TaNbN (tantalum niobium nitride) (space group P2_1/m), (001) surface plane, d_slab = 10.8 Å / PET-OMAD-S (machine-learned potential) / surface formation energy: 2.70 J/m^2
CoPdP (cobalt palladium phosphide) (space group P4/nmm), (100) surface plane, d_slab = 3.6 Å / LDA (remark: doubtful: it includes the strain energy of another functional's geometry) / surface formation energy: 2.04 J/m^2
ScCo4Sn2Ge4 (scandium cobalt tin germanide) (space group I-42m), (100) surface plane, d_slab = 9.7 Å / PET-OMat-S (machine-learned potential) / surface formation energy: 1.32 J/m^2
In2CrTeO8 (space group Cmmm), (010) surface plane, d_slab = 10.3 Å / PBEsol / surface formation energy: 0.57 J/m^2
Ti2Co3Ga (space group P-3m1), (10-10) surface, 3.5 Å film / MACE-MPA-0 (machine-learned potential) / surface formation energy: 2.11 J/m^2
KSmF4 (potassium samarium fluoride) (space group Pnma), (001) surface plane, d_slab = 15.3 Å / PBEsol (remark: doubtful: the run may have ended in a false, metastable or unconverged electronic or spin state) / surface formation energy: 0.39 J/m^2
rhombohedral Ni3Se2 (space group R32), (10-10) surface, 8.6 Å film / HSE06 (remark: doubtful: it includes the strain energy of another functional's geometry) / surface formation energy: 0.86 J/m^2
BaAg2Al2 (space group P4/nmm), (100) surface, 6.9 Å film / PBEsol / surface formation energy: 0.83 J/m^2
intermetallic Ag9Cu (space group P4/m), (110) surface plane, d_slab = 4.5 Å / r2SCAN / surface formation energy: 1.11 J/m^2
Fe3Ir (space group Pmmn), (100) surface, 4.0 Å film / PBEsol / surface formation energy: 2.93 J/m^2
intermetallic LaAg2Al2 (space group I4/mmm), (100) surface plane, d_slab = 9.0 Å / r²SCAN+D4 / surface formation energy: 1.35 J/m^2
intermetallic PdCu4 (space group C2/m), (010) surface plane, d_slab = 5.5 Å / HSE06 (remark: doubtful: it includes the strain energy of another functional's geometry) / surface formation energy: 1.42 J/m^2